Compound, Symmetry, Method, Remark, Calculated band gap [eV]
triclinic CuO6Y3, #2, HSE06, -, 2.26
tetragonal Ba2O6TiV, #139, HSE06, -, 2.03
CuCr5S8, F-43m, HSE06, -, 0.00
monoclinic C4H6FO6Tb, #12, HSE06, 4f levels left out, 6.60